PBEsol on HSE06 bands run on In3AlAs4 (space group P-43m, #215), n-type carriers finished: all-valley density-of-states mass m_DOS at 300 K = 0.063 m_e, effective DOS at 300 K = 0.040 ×10¹⁹ per cm³, calculated Seebeck coefficient S at 300 K and 1 × 10¹⁸ cm⁻³ = -130 μV/K, modelled peak thermoelectric power factor at 300 K = 23 μW/(cm K²), clamped-ion dielectric permittivity ε(∞) = 10.8, total dielectric constant (electronic + ionic) = 13.5
r²SCAN+rVV10 run on Cs2Pd3S4 (space group Fmmm, #69), at 600 K finished: lattice thermal conductivity κ_L of an individual 100 nm crystallite along the a axis = 1.9 W/mK, intragranular κ_lat along the b axis (grain size 100 nm) = 1.8 W/mK, c-axis lattice thermal conductivity of a single 100 nm grain = 0.29 W/mK
DFT-HSE06 run on Ba3CaMo2O9 (space group C2, #5) finished: clamped-ion dielectric permittivity ε(∞) = 4.99, index of refraction = 2.23, birefringence magnitude = 0.070, reflectance R (hν < E_g) = 0.146, electronic polarizability volume = 29.6 Å³ per formula unit
DFT-r2SCAN run on rhombohedral Ca3SiO5 (space group R3m, #160) finished: rate of change of the top mode's frequency with pressure = 8.0 cm-1/GPa, mode Grüneisen parameter γ(ω_max) = 0.82, minimum mode Grüneisen parameter for frequencies at or above 50 cm-1 = -2.3, bulk modulus = 107 GPa